crystal, space group, system, functional, remark, concentration of defects at which the phonon thermal conductivity at 300 K falls by 10% [per cm³], concentration of defects at which the phonon thermal conductivity at 300 K falls by 50% [per cm³]
monoclinic HfO2, P21/c, "P on O's site, threefold O site, charge +1, P relaxed off the site, like an interstitial beside a vacancy, no free-carrier scattering, averaged over directions", r2SCAN + T-matrix and Boltzmann transport, this method missed its lab check on dopants that give free carriers; the defect's scattering is probably a little low; the host's anharmonic force constants fit less well than usual, 3.3e+19, 5.1e+20
rutile O2Sn, P42/mnm, "chromium atom occupying a tin lattice site, charge state 0, 2 unpaired spins, isotropic average", PBEsol (partly with r2SCAN force constants) + T-matrix and Boltzmann transport, the same calculation in r2SCAN missed its lab check; leaves out scattering by the defect's spin or reorientation; sensitive to a small gap between the defect's levels, 5.2e+19, 7.8e+20
zinc-blende ZnSe, F-43m, "Si on Zn's site, charge +2, no free-carrier scattering", r2SCAN + T-matrix and Boltzmann transport, this method missed its lab check on dopants that give free carriers; the defect's scattering is probably a little low, 2.7e+19, 5e+20
diamond-cubic Ge, Fd-3m, "Ni on Ge's site, neutral", PBEsol (partly with r2SCAN force constants) + T-matrix and Boltzmann transport, "the same calculation in r2SCAN missed its lab check; rough, as its electronic state depends on the k-points; the host's gap nearly or wholly closes in this functional; rough, as an atom is too loosely held to be harmonic; the force constants are rough", 8.2e+17, 3.4e+19